{"formula": "orthorhombic Y2BiPuO8", "sg": "Cmmm", "xc": "r2SCAN", "a-axis hole effective mass [m0]": 0.30, "effective mass of holes in the c direction [m0]": 1.4}
{"formula": "tetragonal Pb2TiVO6", "sg": "I4mm", "xc": "r²SCAN+U", "effective mass of holes in the a–b plane [m0]": 4.6}
{"formula": "monoclinic Tl2UPuBr8", "sg": "P2/m", "xc": "r²SCAN+U", "hole effective mass along b [m0]": 17, "hole effective mass along a direction 5° from [10−1] [m0]": 20}
{"formula": "monoclinic K2SrPaS4", "sg": "P2/m", "xc": "r²SCAN+rVV10", "hole effective mass along b [m0]": 7.6}
{"formula": "Ag3(AsF6)F2", "sg": "C222", "xc": "r²SCAN+rVV10", "a-axis hole effective mass [m0]": 3.6, "effective mass of holes in the c direction [m0]": 8.8}
{"formula": "monoclinic C4H2CuN2O2", "sg": "C2/c", "xc": "r²SCAN+rVV10", "hole effective mass along b [m0]": 9.4, "m_h* (2° from c) [m0]": 12}
{"formula": "orthorhombic Hf2WO4(PO4)2", "sg": "Pbcn", "xc": "r2SCAN", "hole effective mass along b [m0]": 10, "a-axis hole effective mass [m0]": 11, "effective mass of holes in the c direction [m0]": 26}
{"formula": "orthorhombic CsRbAl2As2O7", "sg": "Imm2", "xc": "r2SCAN", "hole effective mass along b [m0]": 1.4, "a-axis hole effective mass [m0]": 5.0}